DFT results

We ran PW6B95-D3(BJ)//ωB97X-D3(BJ) on gaseous Co(CH3NC(CH3)NCH2)(Me-amd) (Me-amd: N,N'-dimethylacetamidinate) (remark: spin-contaminated) and found that its energy of the quintet relative to the triplet is 10.6 kJ/mol and its relative energy of the singlet (triplet taken as zero) is 36.3 kJ/mol.